Calculated properties

## monoclinic hafnium oxide, F_O–Y_Hf, in its lowest form at each charge
DD-r²SCAN results
remark: not checked against measurements
relaxation volume (charge 0): 6.7 Å³
slope of the formation energy with tensile biaxial strain in the (001) plane (charge 0): -116 meV/%
slope of the formation energy with tensile strain under uniaxial stress along [100] (charge 0): -47 meV/%

## gallium nitride, Cd_Ga–S_N, in its lowest form at each charge
DD-r²SCAN results
remark: not checked against measurements
relaxation volume (charge 0): 19.7 Å³
slope of the formation energy with tensile biaxial strain in the (001) plane (charge 0): -376 meV/%
slope of the formation energy with tensile strain under uniaxial stress along [100] (charge 0, minimum over orientations): -150 meV/%
slope of the formation energy with tensile strain under uniaxial stress along [100] (charge 0, maximum over orientations): -115 meV/%

## monoclinic ZrO2 [P21/c], Ge on Zr's site next to Ti on Zr's site, in its lowest form at each charge
hybrid DFT (HSE06) results
remark: not checked against measurements
relaxation volume (charge -2, Fermi level at the valence band top): 3.8 Å³
relaxation volume (charge -2, Fermi level at the conduction band bottom): 5.0 Å³
slope of the formation energy with tensile biaxial strain in the (001) plane (charge -2, Fermi level at the valence band top): -82 meV/%
slope of the formation energy with tensile strain under uniaxial stress along [100] (charge -2, Fermi level at the valence band top): -100 meV/%

## palladium [Fm-3m], I_i center, most stable site, I next to 10 Pd, host Pd displaced off the lattice sites
DFT (r2SCAN) results
remark: run without spin, though r2SCAN would give the crystal moments; rough, from a coarse k-mesh
relaxation volume: 37.4 Å³

## gallium arsenide, N_As–v_Ga, in its lowest form at each charge
DD-r²SCAN results
relaxation volume (charge -3, Fermi level at the valence band top): -31.0 Å³
relaxation volume (charge -3, Fermi level at the conduction band bottom): -85.5 Å³
slope of the formation energy with tensile biaxial strain in the (001) plane (charge -3, Fermi level at the valence band top): 166 meV/%
slope of the formation energy with tensile strain under uniaxial stress along [110] (charge -3, Fermi level at the valence band top, minimum over orientations): 55 meV/%
slope of the formation energy with tensile strain under uniaxial stress along [110] (charge -3, Fermi level at the valence band top, maximum over orientations): 108 meV/%

## alpha-quartz silica, Sn_Si–O_i, in its lowest form at each charge
DD-r²SCAN results
remark: not checked against measurements
relaxation volume (charge +2, Fermi level at the valence band top): 18.0 Å³
relaxation volume (charge +2, Fermi level at the conduction band bottom): 59.4 Å³

## monoclinic gallium oxide, Zn_Ga–Zn_Ga, in its lowest form at each charge
hybrid DFT (HSE06) results
remark: not checked against measurements
relaxation volume (charge -1, Fermi level at the valence band top): 6.9 Å³
relaxation volume (charge -1, Fermi level at the conduction band bottom): -0.5 Å³

## HZO [Pc], W_Hf–Y_Hf, an ordered alloy, in its lowest form at each charge
hybrid DFT (HSE06) results
remark: not checked against measurements
relaxation volume (charge +1, Fermi level at the valence band top): 2.5 Å³
relaxation volume (charge +1, Fermi level at the conduction band bottom): 4.2 Å³
slope of the formation energy with tensile biaxial strain in the (001) plane (charge +1, Fermi level at the valence band top): -56 meV/%
slope of the formation energy with tensile strain under uniaxial stress along [100] (charge +1, Fermi level at the valence band top): -48 meV/%

## rhombohedral perovskite lanthanum aluminate, Ca_La center, in its lowest form at each charge
hybrid DFT (HSE06) results
remark: rough, as the host's stress is far from linear; not checked against measurements
relaxation volume (charge 0): -1.7 Å³

## alpha-alumina [R-3c], Sc_Al center, in its lowest form at each charge
HSEsol results
remark: not checked against measurements
relaxation volume (charge 0): 7.5 Å³
slope of the formation energy with tensile biaxial strain in the (001) plane (charge 0): -219 meV/%
slope of the formation energy with tensile strain under uniaxial stress along [100] (charge 0): -77 meV/%

## carbon [Fd-3m], B_C–Sn_C, in its lowest form at each charge
DD-r²SCAN results
relaxation volume (charge 0): 17.5 Å³
slope of the formation energy with tensile biaxial strain in the (001) plane (charge 0): -914 meV/%
slope of the formation energy with tensile strain under uniaxial stress along [110] (charge 0, minimum over orientations): -498 meV/%
slope of the formation energy with tensile strain under uniaxial stress along [110] (charge 0, maximum over orientations): -407 meV/%

## C-type yttrium oxide, Ca_Y–Ge_Y, in its lowest form at each charge
DD-r²SCAN results
remark: not checked against measurements
relaxation volume (charge +2, Fermi level at the valence band top): -3.0 Å³
relaxation volume (charge +2, Fermi level at the conduction band bottom): 6.3 Å³

## platinum dialuminide [Fm-3m], iodine trapped by the aluminum vacancy, I next to 4 Pt and 6 Al
DFT (r2SCAN) results
remark: rough, from a coarse k-mesh
relaxation volume: 14.7 Å³

## cubic indium oxide, Zn_In–H_i, in its lowest form at each charge
DD-r²SCAN results
remark: not checked against measurements
relaxation volume (charge 0): -1.6 Å³
slope of the formation energy with tensile biaxial strain in the (001) plane (charge 0, minimum over orientations): -13 meV/%
slope of the formation energy with tensile biaxial strain in the (001) plane (charge 0, maximum over orientations): 75 meV/%
slope of the formation energy with tensile strain under uniaxial stress along [110] (charge 0, minimum over orientations): -15 meV/%
slope of the formation energy with tensile strain under uniaxial stress along [110] (charge 0, maximum over orientations): 39 meV/%

## disilicon dinitride oxide [Cmc2_1], Al_Si–B_Si, in its lowest form at each charge
DD-r²SCAN results
remark: not checked against measurements
relaxation volume (charge +1, Fermi level at the valence band top): -4.5 Å³
relaxation volume (charge +1, Fermi level at the conduction band bottom): 5.6 Å³

## zirconium silicate [I4_1/amd], F_O–v_Si, in its lowest form at each charge
DFT (r2SCAN) results
remark: not checked against measurements
relaxation volume (charge -3, Fermi level at the valence band top): 9.6 Å³
relaxation volume (charge -3, Fermi level at the conduction band bottom): -3.7 Å³
slope of the formation energy with tensile biaxial strain in the (001) plane (charge -3, Fermi level at the valence band top): -103 meV/%
slope of the formation energy with tensile strain under uniaxial stress along [100] (charge -3, Fermi level at the valence band top, minimum over orientations): -62 meV/%
slope of the formation energy with tensile strain under uniaxial stress along [100] (charge -3, Fermi level at the valence band top, maximum over orientations): -37 meV/%